Simulation summary

transition-state theory on optB88-vdW//r2SCAN+rVV10 (no better than guessing on published processes) gives the initial uptake of Mo(CO)6 after the inhibitor trimethoxy(phenyl)silane (100 Pa; a full layer wherever it stays) on bare Mo(110) versus amorphous Si3N4 with 4.3 NH2 and 4.3 NH per nm² (precursor at 10 Pa) (remark: r2SCAN+rVV10 missed its lab check on sticking probabilities; first steps on ideal surfaces, not a film's selectivity; one patch of a glass that a learned potential made; the slab has a lower form; this approach missed its lab check on selectivity; uptake on Mo(110) is rough) a log10 of the Mo(110)/Si3N4 uptake rate ratio at 150 °C of 10.4, a log10 of the Mo(110)/Si3N4 uptake rate ratio at 250 °C of 9.2 and a log10 of the Mo(110)/Si3N4 uptake rate ratio at 350 °C of 8.4.